Calculated properties

| crystal | space group | case | functional | result |
|---|---|---|---|---|
| VPO5 | P2_1/m | no spin | r²SCAN | density 2.91 g/cm³; cohesive energy 5.42 eV/atom |
| La2Ca2O5 | C2/m | - | r²SCAN | density 5.10 g/cm³; energy above competing phases 63 meV/atom; cohesive energy 6.33 eV/atom |
| ZrScYO5 | P-1 | - | r²SCAN | density 5.02 g/cm³; energy above competing phases 24 meV/atom; cohesive energy 7.32 eV/atom |
| LiPt2Al | P21 | - | r²SCAN | density 12.63 g/cm³; energy above competing phases 174 meV/atom; cohesive energy 4.97 eV/atom; states at Fermi level 0.36 per eV per atom |
| MoMnKO4F | Pna2_1 | - | r²SCAN | density 3.28 g/cm³; energy above competing phases 25 meV/atom; cohesive energy 5.10 eV/atom |
| SnTiFeO6 | Cm | - | r2SCAN+U+rVV10 | density 4.75 g/cm³; energy above competing phases 89 meV/atom |
| AcMnN2 | Cmce | - | r²SCAN | density 8.54 g/cm³; energy above competing phases 35 meV/atom; cohesive energy 5.09 eV/atom; states at Fermi level 0.06 per eV per atom |
| Mo3GaN5 | Pna2_1 | - | r2SCAN+rVV10 | density 7.29 g/cm³; energy above competing phases 75 meV/atom; cohesive energy 5.57 eV/atom; states at Fermi level 0.07 per eV per atom |